niobium sulfide (Nb3S2) [No. 139]; r2SCAN; density of states within about 0.2 eV of the Fermi level: 0.457 states/eV per atom